Calculated properties

Formula  Case  Theory  Remark  Orientationally averaged ε∞
tetragonal P42/nmc ZrO₂ with Mg substituting 9.38% of the cation sites and charge-compensating vacancies on 4.69% of the O sites  stress-free, one quasi-random Zr29Mg3O61 cell  r2SCAN  not checked against measurements; the atoms moved further after the cell was relaxed, which leaves some stress  4.87
Pca2₁ ZrO₂ with Sr on 3.12% and Mo on 3.12% of the cation sites  stress-free, one quasi-random Zr30SrMoO64 cell  HSE06  not checked against measurements  4.68
tetragonal P42/nmc HfO₂ with Ba substituting 3.12% of the cation sites and charge-compensating vacancies on 1.56% of the O sites  clamped to the polar phase's (111) plane at -2% biaxial strain, in its own lowest orientation, one quasi-random Hf31BaO63 cell  r2SCAN  not checked against measurements; the tetragonal cell is distorted, and is tetragonal only on average  4.69
N-doped monoclinic Hf₀.₅Zr₀.₅O₂ (P21/c) with N on 6.25% of anion sites and charge-compensating vacancies on 3.12% of O sites  stress-free, one quasi-random Hf16Zr16O58N4 cell  LDA  not checked against measurements  5.29
Gd,Sc-codoped t-Hf₀.₅Zr₀.₅O₂ (P42/nmc) with 3.12% Gd and 3.12% Sc on the cation sublattice and 1.56% of O sites vacant for charge compensation  stress-free, one quasi-random Hf15Zr15GdScO63 cell  LDA  not checked against measurements  5.36
P42/nmc ZrO₂ in which silicon atoms grouped on neighbouring sites replace 12.5% of the host cations  stress-free, Zr28Si4O64 cell  PBEsol  not checked against measurements; the tetragonal cell is distorted, and is tetragonal only on average  5.33
m-Hf₀.₇₅Zr₀.₂₅O₂ (P21/c)  stress-free, one quasi-random Hf24Zr8O64 cell  LDA  not checked against measurements  5.06
tetragonal (P42/nmc) ZrO₂ doped with Sn on 6.25% of the cation sites, plus uncompensated vacancies on 3.12% of the O sites  stress-free, one quasi-random Zr30Sn2O62 cell  LDA  not checked against measurements  5.77
polar orthorhombic (Pca21) Hf0.5Zr0.5O2 with Er on 12.5% of the cation sites and compensating vacancies on 3.12% of the O sites  stress-free, one quasi-random Hf14Zr14Er4O62 cell  HSE06  not checked against measurements  4.41
tetragonal P42/nmc ZrO₂ with Bi substituting 12.5% of the cation sites and charge-compensating vacancies on 3.12% of the O sites  stress-free, one quasi-random Zr28Bi4O62 cell  r2SCAN+rVV10  not checked against measurements; the tetragonal cell is distorted, and is tetragonal only on average  5.28
tetragonal P42/nmc HfO₂ with Al substituting 18.8% of the cation sites and charge-compensating vacancies on 4.69% of the O sites  stress-free, one quasi-random Hf26Al6O61 cell  r2SCAN+rVV10  not checked against measurements; the tetragonal cell is distorted, and is tetragonal only on average  4.38
Ce-doped tetragonal ZrO₂ (P42/nmc) with 6.25% of the cation sites substituted  clamped to the polar phase's (111) plane at +1% biaxial strain, in its own lowest orientation, one quasi-random Zr30Ce2O64 cell  r2SCAN  not checked against measurements  5.19
ZrO₂:Gd (Pca2₁, 18.8% cation-site substitution, 4.69% of O sites vacant for charge balance)  stress-free, one quasi-random Zr26Gd6O61 cell  r2SCAN  not checked against measurements; the polar phase is strongly distorted; a more distorted form of the stress-free polar phase is lower  4.82
tetragonal P42/nmc HfO₂ with Gd substituting 12.5% of the cation sites and charge-compensating vacancies on 3.12% of the O sites  clamped to the polar phase's (001) plane at 0% biaxial strain, in its own lowest orientation, one quasi-random Hf28Gd4O62 cell  r2SCAN  not checked against measurements; the tetragonal cell is distorted, and is tetragonal only on average  4.56
tetragonal P42/nmc ZrO₂ with Ga substituting 6.25% of the cation sites and charge-compensating vacancies on 1.56% of the O sites  clamped to the polar phase's (001) plane at 0% biaxial strain, in its own lowest orientation, one quasi-random Zr30Ga2O63 cell  LDA  not checked against measurements  5.45
tetragonal P42/nmc ZrO₂ with Lu substituting 6.25% of the cation sites and charge-compensating vacancies on 1.56% of the O sites  clamped to the polar phase's (111) plane at +2% biaxial strain, in its own lowest orientation, one quasi-random Zr30Lu2O63 cell  r2SCAN  not checked against measurements; the tetragonal cell is distorted, and is tetragonal only on average  4.93
P21/c-phase HfO₂ with 6.25% of the cation sites taken by V and 3.12% of the anion sites taken by N  stress-free, one quasi-random Hf30V2O62N2 cell  LDA  not checked against measurements  5.24
P21/c-phase ZrO₂ with 3.12% of the cation sites taken by Al and 1.56% of the anion sites taken by F  stress-free, one quasi-random Zr31AlO63F cell  LDA  not checked against measurements  5.21
tetragonal P42/nmc HfO₂ with Er substituting 6.25% of the cation sites and charge-compensating vacancies on 1.56% of the O sites  clamped to the polar phase's (001) plane at 0% biaxial strain, in its own lowest orientation, one quasi-random Hf30Er2O63 cell  r2SCAN+rVV10  not checked against measurements; the tetragonal cell is distorted, and is tetragonal only on average  4.68
tetragonal P42/nmc Hf₀.₅Zr₀.₅O₂ with Sr substituting 3.12% of the cation sites and charge-compensating vacancies on 1.56% of the O sites  clamped to the polar phase's (111) plane at +3% biaxial strain, in its own lowest orientation, one quasi-random Zr16Hf15SrO63 cell  PBEsol  not checked against measurements; the tetragonal cell is distorted, and is tetragonal only on average  5.18
HfO₂:Ni (Pca2₁, 9.38% cation-site substitution, 4.69% of O sites vacant for charge balance)  stress-free, one quasi-random Hf29Ni3O61 cell  PBEsol  not checked against measurements; the gap is narrow, which makes responses unsure  5.27
polar orthorhombic (Pca21) ZrO2 with Fe on 12.5% of the cation sites and compensating vacancies on 3.12% of the O sites  stress-free, one quasi-random Zr28Fe4O62 cell  r2SCAN  not checked against measurements; the polar phase is strongly distorted  5.13
Al,F-codoped t-HfO₂ (P42/nmc) with 3.12% Al on the cation sublattice and 1.56% F on the anion sublattice  stress-free, one quasi-random Hf31AlO63F cell  r2SCAN+rVV10  not checked against measurements; the tetragonal cell is distorted, and is tetragonal only on average; the atoms moved further after the cell was relaxed, which leaves some stress  4.64
Pca21-phase HfO₂ in which Si fills adjacent cation planes normal to b in turn, on 6.25% of the cation sites  stress-free, Hf30Si2O64 cell  r2SCAN+rVV10  not checked against measurements  4.64